Crystal, System, Functional, Remark, Result
an extra La atom in amorphous ZrSiO4, "charge +3, mean over cells", r²SCAN+rVV10 on r²SCAN geometries, not checked against measurements; a learned potential made the glass, "Em (10 Å, from lowest-energy site) 3.22 eV"
gaseous Zn(OSiMe3)2, name: bis(trimethylsiloxo)zinc, binary-encounter-Bethe (BEB) theory on G0W0 levels//ωB97X-D3(BJ), this method missed its lab check, maximum total electron-impact ionization cross section 31.2 Å²